With HSE06, we obtain for Zn₃SeS₂ [P3₁] a computed smallest direct gap of 3.01 eV and a computed SOC-corrected band gap of 2.95 eV.
Calculations on Ba₅Zr₂P₃ [P2₁/c] with r2SCAN yield a magnetic moment per atom of 0.00 μ_B/atom.
With r2SCAN, we obtain for NaFeCr₄S₈ [Cm] a computed energy band gap of 0.22 eV.
Calculations on the (0001) face of La₂MoO₆ [P3̄c1] with r2SCAN yield an IP of 5.68 eV.
Calculations on AlP₃O₆F₆ [R3̄c] with r²SCAN+rVV10 yield an average volume per atom of 15.7 Å3/atom.
Calculations on Ag₂CuO(SeO₃) [P2₁/m] with r²SCAN+rVV10 yield a density of 6.54 g/cm³, an energy relative to competing phases of 90 meV/atom and a cohesive energy of the solid of 3.63 eV atom⁻¹.
With r2SCAN, we obtain for InHfSbS₅ [P2₁/m] a magnetic moment per atom of 0.00 μ_B/atom.
Calculations on Co₃TiS₅ [C2/m] with r²SCAN+rVV10 yield a site magnetic moment (max.) of 2.06 Bohr magnetons, a μ0M of 0.06 T, a magnitude of the spin polarisation of the Fermi-level density of states of 22 % and an energy advantage of parallel spin alignment over the best alternative arrangement of -46 meV per magnetic atom.
Calculations on BaCu₄O₅ [I4/mmm] with r2SCAN yield a heat of formation of -0.97 eV atom⁻¹.
With r2SCAN, we obtain for inverse Heusler Ti₂MnAl a magnetic moment per atom of 0.00 μ_B/atom.
With r²SCAN+rVV10, we obtain for the (0001) face of FeSe₂ [P3̄m1] a vacuum work function of 5.40 eV.
Calculations on MnFeAl10 [P312] with r2SCAN yield a magnetic moment per atom of 0.00 μ_B/atom.
Calculations on the (101) surface of Fe5BeB2 [I4/mcm] with r2SCAN yield a surface energy σ of 2.90 J/m2.
With r²SCAN+U, we obtain for Nb₂VO₄ [P1] a density of 5.59 g/cm³.
Calculations on AlPO₄ [P2₁/c] with r2SCAN yield a heat of formation of -2.82 eV atom⁻¹. When AlPO4 (phase not stated) is measured, the formation enthalpy is -1733.8 kJ/mol, or -2.9949 eV/atom (single crystal, 298 K).
With r2SCAN, we obtain for LuCo₃Cr₄O₁₂ [Im3̄] an incompressibility of 230 GPa.
With r2SCAN, we obtain for the (111) face of YCoGe₂ [Cmcm] (treated as non-magnetic) a vacuum work function of 3.90 eV.
With r2SCAN, we obtain for Ir₂SiO₇ [P2₁] a heat of formation of -1.36 eV atom⁻¹.
With r²SCAN with spin-orbit coupling, self-consistent, we obtain for Fe₃Pd₂Pt [P4/mmm] a magnetic anisotropy energy density K calculated self-consistently with r²SCAN of 3.45 MJ/m³ and a self-consistent r2SCAN magnetic anisotropy energy per magnetic atom of 0.593 meV.
Calculations on MgHf₃Mo [P2₁3] with r2SCAN yield an average volume per atom of 20.2 Å3/atom.
Calculations on Sr₂Cu₂IrO₅ [Cmmm] with r2SCAN yield a magnetic moment per atom of 0.00 μ_B/atom.
Calculations on Fe₂Co₄AlGe [R3̄m] with r2SCAN yield a site magnetic moment (max.) of 3.03 Bohr magnetons, a μ0M of 1.40 T, a magnitude of the spin polarisation of the Fermi-level density of states of 100 % and an energy advantage of parallel spin alignment over the best alternative arrangement of 182 meV per magnetic atom.
With r2SCAN, we obtain for the (012) face of Sc₂PdGe [P2₁/m] a surface energy σ of 1.21 J/m2.
Calculations on RuIrSn₆ [I4₁22] with r2SCAN yield a computed energy band gap of 0.00 eV.